Simulation summary

CuPt-ordered GaAlAs2 (R3m), (11-20) surface, 6.0 Å film; PW91; electron affinity (EA): 4.85 eV
CsRbPdBr5Cl (Imm2); DFT-PBEsol; formation energy per atom: -1.18 eV atom⁻¹